First-principles data

HSE06 predicts that a (001)-oriented monoclinic Mg$_{2}$Ba$_{2}$P$_{3}$ surface (C2/m) (terminated by P over Ba, from the bulk band edges) has an E$_{vac}$ − E$_{CBM}$ of 2.22 eV.
HSE06 gives a (011)-oriented monoclinic HgC$_{4}$N$_{3}$H$_{5}$Cl$_{2}$ surface (P2$_{1}$/m) (terminated by H over NH$_{2}$, HCl (out of HCl$_{2}$) and C$_{3}$N, from the bulk band edges) an E$_{vac}$ − E$_{CBM}$ of 2.70 eV.
r2SCAN gives a (110)-oriented AlNaSi$_{2}$O$_{6}$ jadeite surface (terminated by O over AlO, from the bulk band edges) an E$_{vac}$ − E$_{CBM}$ of 1.55 eV.
r2SCAN+rVV10 gives a (121)-oriented monoclinic ordered SrTe$_{0.75}$S$_{0.25}$ surface (P2/c) (terminated by Sr over Sr$_{2}$Te$_{3}$S, from the bulk band edges) an E$_{vac}$ − E$_{CBM}$ of 2.52 eV.
HSE06 gives a (100)-oriented orthorhombic Cu$_{2}$Y$_{2}$O$_{5}$ surface (Pna2$_{1}$) (terminated by a half layer of O over Cu, Y, a half layer of O and O, from the bulk band edges) an E$_{vac}$ − E$_{CBM}$ of 3.00 eV.
HSE06 predicts that a (102)-oriented tetragonal ordered AlAs$_{0.5}$P$_{0.5}$ surface (I$\bar{4}$2d) (terminated by Al$_{2}$AsP over Al$_{2}$AsP, from the bulk band edges) has an E$_{vac}$ − E$_{CBM}$ of 3.84 eV.
HSE06 gives a (110)-oriented tetragonal BeCd$_{3}$Te$_{4}$ surface (I$\bar{4}$2m) (terminated by CdBeTe$_{2}$ over Te, from the bulk band edges) an E$_{vac}$ − E$_{CBM}$ of 3.70 eV.
HSE06 predicts that a (11$\bar{2}$0)-oriented trigonal FeMnLiF$_{6}$ surface (P321) (terminated by a half layer of F over Li$_{2}$F$_{2}$, from the bulk band edges) has an E$_{vac}$ − E$_{CBM}$ of 5.00 eV.
r2SCAN predicts that a (11$\bar{2}$0)-oriented trigonal ZnCuLaP$_{2}$ surface (P3m1) (terminated by ZnCuLaP2 over ZnCuLaP2, from the bulk band edges) has an E$_{vac}$ − E$_{CBM}$ of 3.39 eV.
HSE06 gives a (001)-oriented tetragonal Bi$_{2}$Ni$_{2}$ZrMg surface (I$\bar{4}$2d) (terminated by 2 Ni over MgZrBi$_{2}$, from the bulk band edges) an E$_{vac}$ − E$_{CBM}$ of 3.28 eV.
r2SCAN+rVV10 gives the (010) surface of Zn5Te4S (Imm2) (ending in Te over Zn and ZnS, from the bulk band edges) an E$_{vac}$ − E$_{CBM}$ of 3.85 eV.
r2SCAN gives the (110) surface of InAl3P4 (P-43m) (ending in P over 2 Al, from the bulk band edges) an E$_{vac}$ − E$_{CBM}$ of 3.84 eV.
r2SCAN+rVV10 gives a (101)-oriented orthorhombic MnSrBaSe$_{3}$ surface (Pnma) (terminated by Sr over 2 Se and BaSe, from the bulk band edges) an E$_{vac}$ − E$_{CBM}$ of 1.64 eV.
HSE06 gives a (101)-oriented chalcopyrite copper aluminium disulphide surface (I$\bar{4}$2d) (terminated by S over Al, S and Al, from the bulk band edges) an E$_{vac}$ − E$_{CBM}$ of 3.23 eV.
r2SCAN gives a (101)-oriented tetragonal yttrium oxide fluoride surface (terminated by F over O, from the bulk band edges) an E$_{vac}$ − E$_{CBM}$ of -0.58 eV.
r2SCAN predicts that the (010) surface of K2B12F12 (C2/c) (ending in 2 F over half a plane of K and 2 F, from the bulk band edges) has an E$_{vac}$ − E$_{CBM}$ of 3.19 eV.
r2SCAN gives the (10-1) surface of Ba3Si4P6 (P21/m) (ending in half a plane of Ba over Si, from the bulk band edges) an E$_{vac}$ − E$_{CBM}$ of 2.03 eV.
HSE06 gives the (110) surface of Ba6Fe8S15 (I4/m) (ending in Ba2S over S, from the bulk band edges) an E$_{vac}$ − E$_{CBM}$ of 2.14 eV.
r2SCAN gives a (210)-oriented Dion–Jacobson Nb$_{2}$BiCsO$_{7}$ surface (terminated by O over O, O, Nb and CsBiO, from the bulk band edges) an E$_{vac}$ − E$_{CBM}$ of 4.11 eV.
HSE06 gives a (010)-oriented monoclinic Zn$_{2}$HgTe$_{3}$ surface (Cc) (terminated by HgZnTe$_{2}$ over Te, from the bulk band edges) an E$_{vac}$ − E$_{CBM}$ of 4.09 eV.
r2SCAN+rVV10 predicts that the (110) surface of C12H8MnN4S2 (C2/c) (ending in 2 H (out of C3H2NS) over 2 C, C2H2, CNS, H, H, CH, C3NS (out of C3H2NS) and C, from the bulk band edges) has an E$_{vac}$ − E$_{CBM}$ of 2.67 eV.
HSE06 gives a (221)-oriented monoclinic GaAgTeS surface (Cc) (terminated by AgGa$_{2}$Te$_{2}$S over S, from the bulk band edges) an E$_{vac}$ − E$_{CBM}$ of 4.23 eV.
r2SCAN gives the AlCs₃Ge₂O₇(061) surface (#15) (top layer half a plane of O, then AlO (out of CsAlGe₂O₂), Cs, CsGe₂O (out of CsAlGe₂O₂), half a plane of O and CsO, from the bulk band edges) an E$_{vac}$ − E$_{CBM}$ of 1.30 eV.
HSE06 gives the (100) surface of TiSnO4 (Cmmm) (ending in O over TiSnO2, from the bulk band edges) an E$_{vac}$ − E$_{CBM}$ of 5.92 eV.